Computed values

When a CuInP2S6 monolayer (CuInP2S6-type) (in a form that is antipolar, with alternate rows of cells reversed, on the polar form's lattice) is calculated with r2SCAN+rVV10 (remark: not checked against measurements), the relative energy (polar phase taken as zero) is -37.4 meV per 10-atom cell.